Mo1 Ni1 Si2 in #123
functional: DFT-PBEsol
formation energy from the elements: -0.4 eV/atom

C1 Cr1 Nb1 Si1 in #160, (0001) in-plane biaxial strain of -2.4%, no out-of-plane cell relaxation
functional: DFT-PBE
electronic DOS in a window of about ±0.2 eV centered on the Fermi energy: 0.906 states/eV per atom
Fermi-surface average of v_F: 2.704 10⁵ m/s
spin polarization near the Fermi level: -9.80 %
largest local magnetic moment (spin contribution): 0.222 μ_B